crystal & space group & case & method & remark & mean density of states in a window of roughly ±0.4 eV centred on EF [states/eV per atom] \\
\hline
tetragonal Rh2In2Sn & P4/mbm & Ge_{Sn}, substituted fraction x = 1/6 & HSE06 & - & 0.335 \\
tetragonal SrMg4Pd2 & P42/mnm & V_{Mg}^{0}, cell size N_atoms = 28 & GGA-PBEsol & - & 0.433 \\
monoclinic Sr3Au3Al2 & P21/m & - & r²SCAN & - & 0.553 \\
hexagonal Hf3Ta2Ge3 & P63/mcm & V_{Ta}^{0}, cell size N_atoms = 32 & rev-vdW-DF2 & - & 0.501 \\
cubic Nb3Ir & Pm-3n & Co_{Ir}, substituted fraction x = 1/8 & GGA-PBEsol & - & 0.802 \\
NbW3Se4Te4 & P3m1 & Ga substituting for W (site 2 of 3), 1 in 9 & r2SCAN+rVV10 & - & 0.394 \\
tetragonal CaIr2Ge2 & I4/mmm & - & GGA-PBEsol & - & 0.306 \\
trigonal TaNb2MoC2 & P3m1 & Sn_{Ta}, substituted fraction x = 1/4 & GGA-PBEsol & - & 0.383 \\
hexagonal LaScNiP2 & P63mc & V_{La}^{0}, cell size N_atoms = 30 & r²SCAN & - & 0.406 \\
hexagonal BaSi2 & P6/mmm & Cu_{Si}, substituted fraction x = 1/24 & HSE06 & doubtful: the cells may differ in a second way, such as a distortion that only some of them made, so their differences needn't come from the stated change & 0.359 \\
InBi & Cmce & neutral Bi-on-In antisite, 32-atom cell & r²SCAN & - & 0.526 \\
rhombohedral Ca2Mg3Zn & R-3m & V_{Mg}^{0}, cell size N_atoms = 24 & r2SCAN+D3(BJ) & - & 0.612 \\
rhombohedral La8P3Se5 & R-3m & - & optB88-vdW & - & 0.455 \\
triclinic Ta2W4PS9Se2 & P1 & short dopant–dopant distance & rev-vdW-DF2 & - & 0.301 \\
RuRh & P-3m1 & - & GGA-PBEsol & - & 1.161 \\
monoclinic Al4NAs3 & C2 & N_{As}^{0} (site 1 of 2), cell size N_atoms = 48 & HSE06 & - & 0.087 \\
rhombohedral Mg3Hf2 & R-3m & Ti_{Hf}, substituted fraction x = 1/14 & rMS-RPBEl & - & 0.649 \\
monoclinic Sc8As4S3 & C2/m & In_{Sc} (next to 3 As and 2 S), x_In = 12.5% & GGA-PBEsol & - & 0.375 \\
hexagonal WRh3 & P63/mmc & Au_{W}, substituted fraction x = 1/6 & OFR2 & - & 0.869 \\
V6CuAg3 & Amm2 & - & SOGGA & - & 0.857 \\
tetragonal Ba2In4GeSn3 & P-4m2 & In_{Sn}^{0} (5-fold site), cell size N_atoms = 30 & GGA-PBEsol & - & 0.359 \\
monoclinic Ti5O2 & C2/c & - & r²SCAN & - & 0.601 \\
orthorhombic Ca2LaCu4Si4 & Immm & - & GGA-PBEsol & - & 0.456 \\
Mo3ReS6Se2 & Imm2 & V substituting for Mo (next to 6 S), 1 in 6 & LDA & - & 0.281 \\